DFT results

Crystal, Space group, Functional, r2SCAN electron-phonon coupling constant λ including any spin-orbit correction
Sc2RhIn, P4/mmm, linear response in r2SCAN, 0.63